First-principles data

[DFT-PBE] In2Fe21B6 (space group Fm-3m): E_f = -0.14 eV/atom
[DFT-PBEsol] BiTaAs2O10 (space group Pm) (remark: doubtful: it includes the strain energy of another functional's geometry): E_f = -1.27 eV/atom
[TPSS] AlMn3C (space group Pm-3m), in the ferromagnetic phase (remark: doubtful: it includes the strain energy of another functional's geometry): E_f = -0.22 eV/atom
[r2SCAN+rVV10] PbAu4SiSb4 (space group Amm2) (remark: doubtful: it includes the strain energy of another functional's geometry): E_f = 0.21 eV/atom
[PET-OMat-S (machine-learned potential)] Ag3CuIn8 (space group C222) (remark: doubtful: it relaxed to a cell whose proportions differ from the given one's by over 8%): E_f = -0.02 eV/atom
[DFT-PBEsol] YLaCF (space group R3m): E_f = -1.56 eV/atom
[DFT-PBEsol] Ta2VC3 (space group Immm): E_f = -0.61 eV/atom
[WC] Rh4CdZnO8 (space group F-43m) (remark: doubtful: it includes the strain energy of another functional's geometry): E_f = -0.86 eV/atom